Q: What does DFT-r2SCAN give for Sc2SiTe [R-3m, No. 166]?
A: The atomic volume is 23.2 Å^3/atom.

Task: estimate the the study of a defect (r2SCAN+rVV10, against HSE06's band edges) result for interstitial H in Ag2HgSiSe3S [Cm].
Answer: formation energy of the defect with the Fermi level at mid-gap, under growth conditions that favour it 1.13 eV

Task: estimate the DFT-r2SCAN result for full-Heusler LiIrGa2.
Answer: rigidity modulus 44 GPa and modulus of elasticity 118 GPa

Task: estimate the r2SCAN+rVV10 result for Na2WTe4O12 [C2/c, No. 15].
Answer: rigidity modulus 25 GPa and modulus of elasticity 65 GPa

Q: What does r2SCAN+U give for CrZr2O6 [P-1, No. 2]?
A: The formation enthalpy is -3.11 eV/atom.

Q: What does r2SCAN+U, harmonic give for AlWO4 [C2/m, No. 12]?
A: The lowest optical phonon frequency at Γ from r2SCAN+U (negative if imaginary) is 158 cm-1, the r2SCAN+U maximum zone-center phonon frequency without the nonanalytic correction is 895 cm-1, the min ωph(q) over cell-doubling q (r2SCAN+U, < 0 if imaginary) is 81 cm-1, the frequency of the most unstable phonon mode from r²SCAN+U (negative, or 0 if all modes are stable) is 0 cm-1, the highest lattice vibrational frequency from r2SCAN with a Hubbard U correction is 912 cm-1 and the centroid of the r2SCAN+U phonon DOS is 445 cm-1.

Q: What does DFT-HSE06 give for Ca7SnN6 [Ibam, No. 72]?
A: The formation enthalpy is -0.68 eV/atom.

Task: estimate the DFT-r2SCAN result for La17CrSn6O36 [P1, No. 1].
Answer: formation enthalpy -3.06 eV/atom

Task: estimate the r2SCAN+rVV10 result for ZnSiBiSb [R3m, No. 160].
Answer: formation enthalpy 0.22 eV/atom

Task: estimate the the study of a defect (r2SCAN, against HSE06's band edges) result for an interstitial copper atom in Zr3SnO8 [P-43m, No. 215].
Answer: formation energy of the defect with the Fermi level at mid-gap, under growth conditions that favour it 3.06 eV and copper interstitial defect formation energy relative to the pure element, with the Fermi level at midgap 3.06 eV

Task: estimate the DFT-r2SCAN result for the dilute limit of Pt doping in PtAg24Sn7 [Imm2, No. 44] (remark: with the Pt on Ag).
Answer: solution energy E_sol of the solute -0.56 eV, dopant solution energy at the solubility limit 0.76 eV, dopant relaxation volume -3.6 Å^3 and Eb (solute–vacancy) 0.13 eV

Q: What does r2SCANh give for La7ScInAl7O24 [Cm, No. 8] (no spin)?
A: The theoretical density is 6.35 g/cm3.

Q: What does RPA, on RPBE's structures give for the (111) surface of β-WB [Cmcm] (sites: 1)?
A: The C adsorption energy (RPA) is 1.68 eV, the O adsorption energy (RPA) is -0.82 eV and the carbon adsorption energy minus oxygen adsorption energy within the random-phase approximation (RPA) is 2.49 eV.

Q: What does DFT-r2SCAN give for Ti4TaAl3 [P4/mmm, No. 123] (remark: the magnetic order is undecided)?
A: The magnetic moment is 0.00 μB per atom.

Q: What does the study of a defect (r2SCAN+rVV10, against HSE06's band edges) give for substitutional chromium on the tin site in Cd2SnSiAs4 [I-4, No. 82]?
A: The formation energy of the defect with the Fermi level at mid-gap, under growth conditions that favour it is 1.26 eV and the defect formation energy at mid-gap on the lowest-energy site under the most favorable growth conditions is 1.26 eV.

Task: estimate the the study of adsorption in HSE06+D4 (starting from r2SCAN's structures) result for the (102) facet of ZnSiAsP [I212121, No. 24].
Answer: O adsorption energy (HSE06+D4) 0.09 eV, S adsorption energy (HSE06+D4) -0.52 eV and E_ads(O) − E_ads(S) (HSE06+D4) 0.61 eV

Task: estimate the HSE06, as a correction to r2SCAN+rVV10 result for the (110) facet of Pb4(CO3)Cl6·H2O [P21/m, No. 11].
Answer: HSE06 ionization potential 7.73 eV and E_vac − EC (HSE06) 3.19 eV

Task: estimate the DFT-r2SCAN result for the (111) facet of zinc metavanadate [C2/m, No. 12].
Answer: surface energy per unit area 0.66 J/m^2

Q: What does DFT-r2SCAN give for the (010) facet of CdZn2Se3 [Cc, No. 9] (remark: on (010), next to Cd and Se)?
A: The kinetic barrier to dissociation of surface-bound H2 with the r2SCAN meta-GGA is 1.19 eV, the DFT-r2SCAN reaction barrier for H2 dissociation starting from the free molecule and clean surface is 1.125 eV, the r2SCAN energy of H2 fragments coadsorbed on neighboring sites is 1.02 eV and the r2SCAN saddle-point energy for H2 dissociation is 1.13 eV.

Task: estimate the DFT-r2SCAN result for the (011) facet of NaLa2TaO6 [P21/c, No. 14] (remark: with the H2O split).
Answer: E_ads(H2O) on a metal or metalloid ion -1.75 eV and adsorption energy difference (H2O minus NH3) at a metal or metalloid cation site -0.91 eV

Task: estimate the DFT-HSE06 result for scheelite-type barium tungstate.
Answer: calculated minimum direct band gap 6.47 eV, calculated Eg (with SOC) 6.37 eV, theoretical density 6.29 g/cm3 and energy relative to competing phases -113 meV/atom
Measurements on BaWO4 (I41/a) find a density of 6.4 g/cm³ (tetragonal).

Task: estimate the r2SCAN+rVV10 result for ScTi [P-6m2, No. 187] (no spin).
Answer: theoretical density 3.78 g/cm3, atomisation energy per atom 4.43 eV/atom and DOS at the Fermi level 1.383 per eV per atom

Task: estimate the r2SCAN+rVV10 result for Sr2P2O7 [Pnma].
Answer: stabilisation energy of the self-trapped hole relative to the delocalised hole 0.826 eV and self-trapped hole level depth 2.27 eV

Q: What does r2SCAN+rVV10 give for AgAu [R-3m]?
A: The rigidity modulus is 30 GPa and the modulus of elasticity is 84 GPa.